1. clean (110) facet of Mo, reaction [O]* + Mo(NMe2)4 → NMe2* + [O]Mo(NMe2)3 (Mo(NMe2)4 = tetrakis(dimethylamido)molybdenum) at a full inhibitor layer of acetic acid (bound by AcOH → C2H3O* + O* + ½ H2; 3.9 per nm²), 1.54 nm² surface unit cell, gas-phase pressure of 10 Pa: transition-state theory on r2SCAN+rVV10 (remark: not checked against measurements; from a constrained structure, not a true saddle; the adsorbed precursor is ionized, so this holds only at about one per cell; the true top may be higher; with estimated vibrations) log₁₀ of the Arrhenius prefactor for the surface reaction starting from the adsorbed state, in s⁻¹, at 250 °C 9.4, log10 of the surface reaction rate constant relative to the adsorbed state, k in s⁻¹, T = 250 °C -6.8
2. isolated system of one neutral cadmium atom and one neutral lutetium atom, lowest-lying state found, classical elastic scattering, repulsive part of the interaction, vs. relative kinetic energy: scalar-relativistic PBE0 (remark: not checked against measurements) σMT(E = 100 eV) 5.24 Å², σMT(E = 300 eV) 3.36 Å², σMT(E = 1000 eV) 1.96 Å², σMT(E = 3000 eV) 1.11 Å²